First-principles data

Calculations on trigonal Ti3MoAs4 [No. 164] with DFT-r2SCAN yield a DOS at the Fermi level of 0.52 per eV per atom. With DFT-r2SCAN, we obtain for Sr2Cu4GaSn3 [P-4m2] a hyperbolic bandwidth of 0.00 eV and an average imaginary part of the interband relative permittivity (800–2500 nm) of 26. Calculations on orthorhombic LaNiAg [No. 63] with DFT-r2SCAN yield an unscreened free-carrier plasma energy ħω_p of 3.86 eV, a lowest of the three principal unscreened plasma energies of 3.39 eV, a lowest plasmon excitation energy of 10.52 eV, a LSPR quality factor −ε′/ε″ (λ = 633 nm) of 0.09, a solar absorptance of an opaque sample of 43 % and a fraction of daylight transmitted by a 10-nm-thick film of 26 %. Calculations on Ce2S5 [P42/nmc] with DFT-r2SCAN yield a cell volume per atom of 21 Å³ per atom. With r²SCAN+rVV10 shifted to the HSE06 gap, we obtain for monoclinic C3H11AlOSi [No. 15] a n_b(589 nm) of 1.56, a refractive index n for 589 nm light polarised nearly normal to the b–c plane of 1.56 and a refractive index at 589 nm at 4° to the c axis of 1.58. With DFT-r2SCAN, we obtain for tetragonal Sc4NiRh3 [No. 123] an optical absorption per unit volume of a small spherical particle in water between 400 and 700 nm of 22 μm²/μm³ and an optical absorption per unit volume of a small spherical particle in water between 700 and 1350 nm of 6.2 μm²/μm³. With DFT-r2SCAN, we obtain for orthorhombic BaInF5 [No. 19] an EFG tensor eigenvalue V_zz for Ba of 3.37 ×10²¹ V/m², an electric field gradient asymmetry η at the barium nucleus of 0.48, a magnitude of C_Q(Ba) of 19.2 MHz, a max. NQR freq. (Ba) of 9.98 MHz, an EFG tensor eigenvalue V_zz for In of -8.12 ×10²¹ V/m² and an electric field gradient asymmetry η at the indium nucleus of 0.86. With DFT-r2SCAN, we obtain for monoclinic Sc6O5 [No. 12] a ρλ figure of merit along the worst transport axis of 20.6 ×10⁻¹⁶ Ω m². With r²SCAN+U, we obtain for orthorhombic MgInMoO4 [No. 74] a Pugh's ratio B/G of 2.60, a longitudinal sound velocity of 6.35 km s⁻¹, a transverse speed of sound of 3.20 km s⁻¹, a Debye velocity of 3.59 km s⁻¹, a characteristic Debye temperature Θ of 461 K and a κ_min of 1.3 W/mK. With DFT-r2SCAN, we obtain for trigonal HfNiAuAl [No. 164] a reflectance dip wavelength of 520 nm and a reflectivity at the dip wavelength of 43 %. Calculations on monoclinic Tl2DyScS4 [No. 10] with DFT-r2SCAN yield a cell volume per atom of 25 Å³ per atom. Calculations on triclinic RbLuP2S6 [No. 2] with DFT-r2SCAN yield a heat of formation of -1.1 eV atom⁻¹. Calculations on rhombohedral Sc4Pt3Ag [No. 166] with DFT-r2SCAN (remark: metallic, and in good metals electrons carry most of the heat) yield a Pugh's ratio B/G of 3.68, a longitudinal sound velocity of 4.27 km s⁻¹, a transverse speed of sound of 1.90 km s⁻¹, a Debye velocity of 2.15 km s⁻¹, a characteristic Debye temperature Θ of 243 K and a κ_min of 0.65 W/mK. Calculations on orthorhombic CePdZn [No. 62] with DFT-r2SCAN yield a magnetic moment at the Ce site of 0.98 Bohr magnetons. Calculations on Zr2NiSi [P21/m] with DFT-r2SCAN yield an average QTAIM atomic volume of Zr of 15.1 Å3, an average QTAIM atomic volume of Ni of 18.6 Å3 and an average QTAIM atomic volume of Si of 21.1 Å3. Calculations on trigonal Cs3Hg2PdF9 [No. 164] with DFT-HSE06 yield a calculated direct gap E_g^dir of 2.87 eV.